transition-state theory on rev-vdW-DF2//r²SCAN+rVV10 run on SiO2(101) in the α-cristobalite phase functionalized with Si-H groups at 4.9 nm⁻², reaction Mo(PhEt)2 → Mo(PhEt)* + PhEt (Mo(PhEt)2 = bis(ethylbenzene)molybdenum), surface cell area 1.63 nm², p = 10 Pa (remark: this method missed its lab check on sticking probabilities; a lower path may exist; from a constrained structure, not a true saddle; with estimated vibrations) finished: k_B T² d ln k/dT for the reaction from the adsorbed state at 250 °C = 2.58 eV, log10 of the first-order rate constant for reaction of the adsorbed species, in s⁻¹, at 250 °C = -11.0, log10 of the reactive uptake coefficient at 250 °C = -24.9
transition-state theory on rev-vdW-DF2//r²SCAN+rVV10 run on bare copper(111), reaction C5H7N2* + H2 → IMe + H* at a full inhibitor layer of 1,3-dimethylimidazol-2-ylidene (bound by IMe → C5H7N2* + ½ H2; 3.4 per nm²), surface cell area 1.48 nm², p = 10 Pa (remark: r2SCAN+rVV10 missed its lab check on layers' densities and losses) finished: Arrhenius desorption energy E_des of the gaseous product, T = 250 °C = 1.03 eV, log10(k_des/s⁻¹) of the gaseous product at 250 °C = 8.2
rev-vdW-DF2//r²SCAN+rVV10 run on hydroxyl-covered wurtzite ZnO(0001) (bridging OH coverage 5.6 nm⁻²), reaction HfCl4 → HfCl3* + Cl* at a full inhibitor layer of aniline (bound by aniline + OH* → C6H6N* + H2O; 4.9 per nm²), less one molecule per cell,, supercell area of 1.44 nm² (remark: not checked against measurements; a product has no bond to the surface, and might desorb; a surface atom is drawn up, over an unknown barrier; other bonds change too; the polar slab has an unscreened field) finished: adsorbed-product state energy with respect to the isolated reactants = -1.36 eV
transition-state theory on optB88-vdW//r²SCAN+rVV10 run on bare iridium(111), reaction Ru(EtCp)2 → Ru(EtCp)* + EtCp* (Ru(EtCp)2 = bis(ethylcyclopentadienyl)ruthenium) at a full inhibitor layer of (dimethylamino)trimethylsilane (bound by SiMe3(NMe2) → SiC5H14N* + ½ H2; 1.9 per nm²), less one molecule per cell,, surface cell area 1.59 nm², p = 10 Pa (remark: not checked against measurements; from a constrained structure, not a true saddle; the product can fall back, so it assumes a further step that takes 1 s; with estimated vibrations) finished: log10 of the site-normalized net reaction rate in s⁻¹ at 150 °C, with competing channels neglected = 2.6, log10 of the site-normalized net reaction rate in s⁻¹ at 250 °C, with competing channels neglected = 0.7, log10 of the site-normalized net reaction rate in s⁻¹ at 350 °C, with competing channels neglected = -1.7
transition-state theory on HSE06-D3(BJ)//r²SCAN+rVV10 run on a-HfO2 (6.7 OH/nm²), (cyclopentadienyl)trimethoxohafnium adsorbed on a full inhibitor layer of (dimethylamino)trimethylsilane (bound by SiMe3(NMe2) + H* → SiC3H9* + C2H7N; 2.5 per nm²), supercell area of 1.19 nm² (remark: not checked against measurements; one patch of a glass that a learned potential made; with estimated vibrations) finished: Arrhenius parameter E_a of molecular desorption at 250 °C = 0.88 eV, log10 of the rate coefficient for molecular desorption in s⁻¹ at 150 °C = 7.9, log10 of the rate coefficient for molecular desorption in s⁻¹ at 250 °C = 9.9, log10 of the rate coefficient for molecular desorption in s⁻¹ at 350 °C = 11.2
transition-state theory on optB88-vdW//r²SCAN+rVV10 run on bare C54-TiSi2(001), reaction C2H5O* → C2H4O + H* at a full inhibitor layer of ethanol (bound by EtOH → C2H5O* + H*; 5.1 per nm²), 1.57 nm² cell (remark: r2SCAN+rVV10 missed its lab check on layers' densities and losses; a lower path may exist; the slab has a lower form; with estimated vibrations) finished: common logarithm of the forward-reaction rate coefficient in s⁻¹ at 250 °C = -2.9
optB88-vdW//r²SCAN+rVV10 run on amorphous MoO3 with 4.1 OH/nm² (model of the native oxide on Mo), reaction O-H* + HfCl4 → O-HfCl3* + HCl at a full inhibitor layer of pyridine (bound by pyridine → C5H4N* + H*; 2.0 per nm²), less one molecule per cell,, supercell area of 1.46 nm² (remark: not checked against measurements; a structure isn't fully relaxed; one patch of a glass that a learned potential made) finished: adsorbed-product state energy with respect to the isolated reactants = -1.57 eV
transition-state theory on r²SCAN+rVV10 run on clean TiN(100), reaction [C6H6N]* + InMe3 → Me* + [C6H6N]InMe2 (InMe3 = trimethylindium) at a full inhibitor layer of aniline (bound by aniline → C6H6N* + ½ H2; 4.5 per nm²), surface cell area 1.78 nm², p = 10 Pa (remark: not checked against measurements; no saddle was found; the products lie above the transition state; with estimated vibrations) finished: log10 of the reactive uptake coefficient at 250 °C = -16.8
transition-state theory on optB88-vdW//r²SCAN+rVV10 run on clean (100) surface of Si0.5Ge0.5 with p(2×2) ordering of buckled dimers, Si3H8 adsorbed, surface cell area 1.22 nm², p = 10 Pa (remark: not checked against measurements; one random arrangement of the alloy) finished: log10(θ) at adsorption-desorption equilibrium for the intact molecule, 250 °C, reactions ignored = -5.4
r²SCAN+rVV10 run on hydroxylated monoclinic ZrO2(-111), with 4.5 bridging OH per nm², carrying the product of O-H* + Ru(cymene)(chd) → O-Ru(cymene)(chd·H)*, reaction Ru(cymene)(chd·H)* + H2 → Ru(chd·H)(H2)* + cymene (with the co-reactant's H-H bond parted), supercell area of 1.33 nm² (remark: not checked against measurements; a higher saddle may lie on the way; a lower path may exist; the saddle covers only part of the step) finished: ΔE‡ (from the adsorbed state) = 0.70 eV, E_TS − E(separated reactants) = 0.58 eV
transition-state theory on optB88-vdW//r²SCAN+rVV10 run on bare W(110), tetrakis(dimethylamido)hafnium adsorbed on a full inhibitor layer of butylsilane (bound by SiH3(nBu) → SiC4H11* + ½ H2; 4.7 per nm²), 1.48 nm² cell, gas at 10 Pa (remark: not checked against measurements; with estimated vibrations) finished: log10(θ) at adsorption-desorption equilibrium for the intact molecule, 250 °C, reactions ignored = -7.9
rev-vdW-DF2//r²SCAN+rVV10 run on β-Si3N4(0001) with 6.0 OH and 6.0 NH per nm², carrying the product of O-H* + Ru(PhEt)(Et-chd) → O-Ru(PhEt)(Et-chd·H)*, reaction Ru(PhEt)(Et-chd·H)* + H2 → RuH(PhEt)(Et-chd·H)* + H* (with that H on an atom that held the fragment), supercell area of 1.50 nm² (remark: not checked against measurements; a product has no bond to the surface, and might desorb; other bonds change too; the slab has a lower form) finished: adsorbed-product state energy with respect to the isolated reactants = -0.76 eV
transition-state theory on optB88-vdW//r²SCAN+rVV10 run on a-Al2O3 (7.2 OH/nm²), reaction O-H* + MoO2Cl2 → O-MoO2Cl* + HCl at a full inhibitor layer of trimethoxy(phenyl)silane (bound by SiPh(OMe)3 + H* → SiC8H11O2* + CH4O; 1.8 per nm²), surface cell area 1.11 nm², p = 10 Pa (remark: not checked against measurements; one patch of a glass that a learned potential made; the slab has a lower form; with estimated vibrations) finished: log10 of the site-normalized net reaction rate in s⁻¹ at 250 °C, with competing channels neglected = -2.3, log10 of the site-normalized net reaction rate in s⁻¹ at 400 °C, with competing channels neglected = -2.1, log10 of the site-normalized net reaction rate in s⁻¹ at 550 °C, with competing channels neglected = -1.9
transition-state theory on HSE06-D3(BJ)//r²SCAN+rVV10 run on wurtzite CoO(0001) with 5.7 bridging OH per nm² (a model of native cobalt oxide), reaction O-H* + Hf(NMe2)4 → O-Hf(NMe2)3* + HNMe2 (Hf(NMe2)4 = tetrakis(dimethylamido)hafnium) at a full inhibitor layer of butylphosphonic acid (bound by BuPO3H2 → PC4H10O3* + H*; 2.8 per nm²), surface cell area 1.40 nm², p = 10 Pa (remark: not checked against measurements; a product has no bond to the surface, and might desorb; a surface atom is drawn up, over an unknown barrier; an unconfirmed saddle; other bonds change too; the true top may be higher; with estimated vibrations) finished: log10 of the site-normalized net reaction rate in s⁻¹ at 150 °C, with competing channels neglected = 3.7, log10 of the site-normalized net reaction rate in s⁻¹ at 250 °C, with competing channels neglected = 2.1, log10 of the site-normalized net reaction rate in s⁻¹ at 350 °C, with competing channels neglected = 0.9
transition-state theory on rev-vdW-DF2//r²SCAN+rVV10 run on bare cobalt(0001), reaction Ru(tmm)(CO)3 → C7H5O3Ru* + H* (by C-H scission; Ru(tmm)(CO)3 = tricarbonyl(trimethylenemethane)ruthenium) at a full inhibitor layer of ethanol (bound by EtOH → C2H5O* + ½ H2; 5.4 per nm²), less one molecule per cell,, surface cell area 1.47 nm², p = 10 Pa (remark: not checked against measurements; from a constrained structure, not a true saddle; the inhibitors move aside, over an unknown barrier; the reference layer relaxed to a lower form; the top may be a constrained point on the way into the layer; with estimated vibrations) finished: log10 of the first-order rate constant for reaction of the adsorbed species, in s⁻¹, at 250 °C = 4.2, log10 of the reverse rate constant in s⁻¹ at 250 °C = 10.0, log10 of the reactive uptake coefficient at 250 °C = -10.5
HSE06-D3(BJ)//r²SCAN+rVV10 run on Si(100)-(2×1):NH2,H (one pair per dimer, NH2 confined to one side of the dimer row), reaction N-H* + MoO2Cl2 → N-MoO2Cl* + HCl at a full inhibitor layer of butanethiol (bound by BuSH + NH2* → C4H9S* + NH3; 3.4 per nm²), less one molecule per cell,, supercell area of 1.18 nm² (remark: not checked against measurements; an unconfirmed saddle) finished: E_TS − E(separated reactants) = -0.06 eV, ΔE‡ (from the adsorbed state) = 1.27 eV, ΔE_TS, inhibited minus uninhibited surface, each at its best site = 0.77 eV
transition-state theory on rev-vdW-DF2//r²SCAN+rVV10 run on bare Ru(0001), bis(cyclopentadienyl)nickel adsorbed on a full inhibitor layer of aniline (bound by aniline → C6H6N* + ½ H2; 1.9 per nm²), less one molecule per cell,, 1.57 nm² cell, gas at 10 Pa (remark: not checked against measurements; with estimated vibrations) finished: log10(θ) at adsorption-desorption equilibrium for the intact molecule, 250 °C, reactions ignored = 0.0
transition-state theory on rev-vdW-DF2//r²SCAN+rVV10 (no better than guessing on published processes) run on bare NiSi(010), in the setting Pnma, whose b is the shortest axis versus amorphous SiO2 with 4.1 OH per nm², initial uptake of (cyclopentadienyl)tris(dimethylamido)hafnium with no inhibitor, precursor at 10 Pa (remark: this method missed its lab check on sticking probabilities; first steps on ideal surfaces, not a film's selectivity; one patch of a glass that a learned potential made; the limits are for a further step that takes 1 s or no time; the slab has a lower form; this approach missed its lab check on selectivity; uptake on NiSi(010) may be too high) finished: log₁₀ of uptake rate on NiSi(010) over SiO2 (lower limit, 150 °C) = -3.9, log₁₀ of uptake rate on NiSi(010) over SiO2 (lower limit, 250 °C) = -5.3, log₁₀ of uptake rate on NiSi(010) over SiO2 (lower limit, 350 °C) = -6.2, upper end of the estimated range of log10 of the NiSi(010)-to-SiO2 uptake rate ratio at 150 °C = 0.0, upper end of the estimated range of log10 of the NiSi(010)-to-SiO2 uptake rate ratio at 250 °C = 0.0, upper end of the estimated range of log10 of the NiSi(010)-to-SiO2 uptake rate ratio at 350 °C = 0.0
transition-state theory on optB88-vdW//r²SCAN+rVV10 run on bare Mo(110), reaction C5H14NSi* → CH2* + C4H12NSi* at a full inhibitor layer of (dimethylamino)trimethylsilane (bound by SiMe3(NMe2) → SiC5H14N* + ½ H2; 2.0 per nm²), 1.54 nm² cell (remark: r2SCAN+rVV10 missed its lab check on layers' densities and losses; with estimated vibrations) finished: Arrhenius activation energy of the forward reaction at 250 °C = 0.33 eV, common logarithm of the forward-reaction rate coefficient in s⁻¹ at 250 °C = 9.4, log10 of the site-normalized forward reaction rate in s⁻¹ at 250 °C, treating the reaction as irreversible = 9.4
transition-state theory on HSE06-D3(BJ)//r²SCAN+rVV10 (no better than guessing on published processes) run on W native oxide (a-WO3 model, OH coverage 4.1 nm⁻²) versus a-SiO2 (OH coverage 4.1 nm⁻²), initial uptake of dicarbonyl(methylcyclopentadienyl)(nitrosyl)molybdenum with no inhibitor, partial pressure of the precursor: 10 Pa (remark: r2SCAN+rVV10 missed its lab check on sticking probabilities; first steps on ideal surfaces, not a film's selectivity; one patch of a glass that a learned potential made; the slab has a lower form; this approach missed its lab check on selectivity; uptake on oxidised W may be too low) finished: log10 of the uptake rate ratio, surface-oxidized W versus SiO2, 150 °C = 8.1, log10 of the uptake rate ratio, surface-oxidized W versus SiO2, 250 °C = 6.5, log10 of the uptake rate ratio, surface-oxidized W versus SiO2, 350 °C = 5.4
r²SCAN+rVV10 run on bare WC(0001), ending in W, tricarbonyl(trimethylenemethane)ruthenium adsorbed on a full inhibitor layer of aniline (bound by aniline → C6H6N* + ½ H2; 3.4 per nm²), less one molecule per cell,, 0.88 nm² cell (remark: not checked against measurements; the layer has a lower form) finished: molecular ΔE_ads (negative for binding) = -1.76 eV
optB88-vdW//r²SCAN+rVV10 run on bare rhodium(111), reaction Hf(NMe2)4 → C8H23HfN4* + H* (by C-H scission; Hf(NMe2)4 = tetrakis(dimethylamido)hafnium), supercell area of 0.99 nm² (remark: r2SCAN+rVV10 missed its lab check on barriers; crowded by its periodic images; its electronic state is in doubt; r2SCAN+rVV10's magnetism here may be an artefact) finished: ΔE‡ (from the adsorbed state) = 0.53 eV, E_TS − E(separated reactants) = -2.80 eV
RPBE//r²SCAN+rVV10 run on disordered RuO2 layer on Ru(0001), with 3.8 OH per nm² (a model of ruthenium's native oxide), reaction Mo(NMe2)4 → C8H23MoN4* + H* (by C-H scission; Mo(NMe2)4 = tetrakis(dimethylamido)molybdenum), supercell area of 1.57 nm² (remark: not checked against measurements; a structure isn't fully relaxed; its electronic state is in doubt; one patch of a glass that a learned potential made) finished: reaction energy before product desorption, relative to the separated reactants, with the surface annealed = 0.34 eV
transition-state theory on optB88-vdW//r²SCAN+rVV10 run on amorphous WO3, OH coverage 4.1 nm⁻² (native WOx model), reaction C4H10O3P* + H* → BuPO3H2 at a full inhibitor layer of butylphosphonic acid (bound by BuPO3H2 + OH* → PC4H10O3* + H2O; 1.4 per nm²), supercell area of 1.46 nm² (remark: r2SCAN+rVV10 missed its lab check on layers' densities and losses; one patch of a glass that a learned potential made; the reference surface relaxed to a lower form) finished: Arrhenius activation energy of the forward reaction at 250 °C = 0.08 eV, common logarithm of the forward-reaction rate coefficient in s⁻¹ at 250 °C = 12.1, Arrhenius desorption energy E_des of the gaseous product, T = 250 °C = 2.49 eV, log10(k_des/s⁻¹) of the gaseous product at 250 °C = -2.8